First-principles data

migration of carbon in the plane of the coincidence interface between Cu(111) and the Ti-terminated (111) face of TiN, commensurate 4:3 interface supercell, rotated 30°, TiN strained -2.4%/-2.4% / r2SCAN (remark: this method missed its lab check; an idealized interface) / energy of substitutional C above the most favourable C configuration there 1.03 eV / energy of the C interstitial relative to the lowest-energy C configuration there 0.00 eV